Calculations on a K vacancy in KNaS [Pnma, orthorhombic] with r²SCAN with HSE06 band edges (remark: further charges may be stable) yield an emission width at 300 K (electron capture at charge 0) of 0.44 eV. With r2SCAN, we obtain for a K₃ZnH₅(110) slab [I4/mcm, tetragonal] (outermost layer K₂H₂, subsurface K and, on the other side, outermost layer K, subsurface 2 H) a mean surface energy of 0.32 J/m², a filled surface states above valence top of 0.25 eV and a mean tensile surface stress averaged over directions of 0.1 N/m. Calculations on the (111) surface plane of tulameenite (FePt₂Cu) (outermost layer FePt₂Cu, subsurface FePt₂Cu) with r2SCAN yield a surface energy of 1.81 J/m2. With r²SCAN+U, we obtain for a Ba₃MnSb₂O₉(001) slab [C2/c, monoclinic] (outermost layer half a layer of Mn, subsurface O) an empty surface states below conduction bottom of 0.65 eV and a tensile surface stress averaged over directions of -1.0 N/m. With r²SCAN+U, we obtain for CaNiP₂O₇ [P-1, triclinic] a formation energy of -2.60 eV/atom. Calculations on Sn-site Sb in Cs₂CdSn₃Se₈ [P2₁2₁2₁, orthorhombic] (at (0.23, 0.43, 0.98) on Wyckoff site 4a, growth optimized to form this defect) with r²SCAN+rVV10 with HSE06 band edges yield a formation energy with Fermi level in mid gap of 0.54 eV. With r2SCAN, we obtain for an YSnF₇(100) slab [P2₁, monoclinic] (outermost layer F, subsurface F and F, from the bulk band edges) an electron affinity of 4.78 eV. Calculations on a Mg₂CdZnS₄(101) slab [I-42m, tetragonal] (outermost layer half a layer of S, subsurface Mg, from the bulk band edges) with HSE06 yield an ionization potential of 7.12 eV. Calculations on a Ru₂NbIn(111) slab [Fm-3m, cubic] (outermost layer Ru, subsurface Nb and, on the other side, outermost layer In, subsurface Ru) with r2SCAN yield a mean surface energy of 2.84 J/m² and a mean tensile surface stress averaged over directions of 3.8 N/m. With PBE0, we obtain for the complex formed by La-site Ge and La-site Ge in hexagonal La₂O₃ (remark: some electrons of Ge_La–Ge_La(-4) may be the host's own; Ge_La–Ge_La(-4) may not be converged; the host may rearrange around Ge_La–Ge_La(-4)) a transition level above valence band (-2/-4) of 5.09 eV. Calculations on a KNa₂BN₂(101) slab [I4/mmm, tetragonal] (outermost layer half a layer of K, subsurface Na, from the bulk band edges) with r2SCAN yield an ionization potential of 2.02 eV. With HSE06, we obtain for La-site Zr in H-type La₂Si₂O₇ (2i site at (0.24, 0.72, 0.35)) a transition level above valence band (+1/0) of 4.90 eV, a transition level below conduction band (+1/0) of 1.98 eV, a transition level above valence band (0/-2) of 5.90 eV, a transition level below conduction band (0/-2) of 0.98 eV, a transition level above valence band (-2/-3) of 6.44 eV and a transition level below conduction band (-2/-3) of 0.44 eV.